Computed values

ordered Ba0.5Sr0.5SeO4 (P-3m1) by DFT-r2SCAN -> atomic volume 19 Å3/atom
KBe4As3 (P4/mmm) by DFT-PBEsol (remark: doubtful) -> static k value 16